DFT results

DFT-r2SCAN predicts that B2 MgAg (r2SCAN structure) has a G/A (ballistic) across (001) of 0.791 ×10¹⁵ S/m², a G/A (ballistic) across (110) of 0.798 ×10¹⁵ S/m² and a G/A (ballistic) across (111) of 0.849 ×10¹⁵ S/m². PBEsol on r²SCAN+rVV10 geometries gives a short-circuited Ag(001)/PbTiO3(001)/Ag(001) capacitor with a tetragonal P4mm film (17 cation planes thick, ending in TiO2, fcc Ag strained to fit the film, abrupt single-domain model) (remark: not checked against measurements; the electrode is strained by up to 5.0%; carriers spilled into the film in r2SCAN+rVV10, so barriers and fields reflect a pinned band edge, not the interface) an internal electric field along the film normal (positive along the polarization) of -3.4 MV/cm.